gas-phase dissociation PhCOOH → C7H5O2 (SMILES [O]C(=O)c1ccccc1) + H, parent molecule: benzoic acid by PBE0-D3(BJ)//ωB97X-D3(BJ) (remark: not checked against measurements) -> BDE at 0 K 4.43 eV
gas-phase dissociation GeMeCl → GeMe + Cl by PBE0-D3(BJ)//ωB97X-D3(BJ) (remark: not checked against measurements) -> BDE at 0 K 4.16 eV
gas-phase BCl2(AsH3) fragmenting into BCl(AsH3) and atomic chlorine by CCSD(T)//ωB97X-D3(BJ) (remark: not checked against measurements; a ligand is only loosely held, with no true bond) -> BDE at 0 K 3.65 eV
gas-phase GeH2Cl2 fragmenting into GeHCl2 and atomic hydrogen by r2SCAN-D4//ωB97X-D3(BJ) (remark: not checked against measurements) -> BDE at 0 K 3.26 eV
dissociation of gaseous In(NCO)3 into In(NCO)2 and NCO by ωB97M-V//ωB97X-D3(BJ) (remark: not checked against measurements) -> BDE at 0 K 3.54 eV
gas-phase RuOBr4 fragmenting into RuOBr3 and atomic bromine by PBE0-D3(BJ)//ωB97X-D3(BJ) (remark: not checked against measurements) -> BDE at 0 K 1.12 eV
gas-phase dissociation InH2(NHMe) → InH2 + NHMe by CCSD(T)//ωB97X-D3(BJ) (remark: not checked against measurements) -> BDE at 0 K 3.03 eV
the gas-phase dissociation Ni(CO)2(N2) → Ni(CO)2 + N2 by PBE0-D3(BJ)//ωB97X-D3(BJ) (remark: not checked against measurements) -> BDE at 0 K 0.64 eV
the gas-phase dissociation BiF4 → BiF3 + F by ωB97M-V//ωB97X-D3(BJ) (remark: not checked against measurements) -> BDE at 0 K 0.95 eV
gas-phase PO(OH)2 fragmenting into P(OH)2 and atomic oxygen by CCSD(T)//ωB97X-D3(BJ) (remark: not checked against measurements) -> BDE at 0 K 5.39 eV
the gas-phase dissociation GaMe(OiPr) → Ga(OiPr) + CH3 by CCSD(T)//ωB97X-D3(BJ) (remark: not checked against measurements) -> BDE at 0 K 0.85 eV
dissociation of gaseous GaCl2(AsH3) into GaCl2 and AsH3 by r2SCAN-D4//ωB97X-D3(BJ) (remark: not checked against measurements) -> BDE at 0 K 0.39 eV
gas-phase CH2FCH2 fragmenting into C2H3F and atomic hydrogen, parent molecule: 2-fluoroethyl radical by PBE0-D3(BJ)//ωB97X-D3(BJ) (remark: not checked against measurements) -> BDE at 0 K 1.46 eV
gas-phase dissociation Al(dmae) → Al + dmae, dmae: 2-dimethylaminoethoxo by CCSD(T)//ωB97X-D3(BJ) (remark: not checked against measurements) -> BDE at 0 K 5.39 eV
the gas-phase dissociation SeHI → SeI + H by B2GP-PLYP-D3(BJ)//ωB97X-D3(BJ) (remark: not checked against measurements) -> BDE at 0 K 2.84 eV
the gas-phase dissociation ZnEt(NCO) → Zn(NCO) + C2H5 by B2GP-PLYP-D3(BJ)//ωB97X-D3(BJ) (remark: not checked against measurements) -> BDE at 0 K 3.01 eV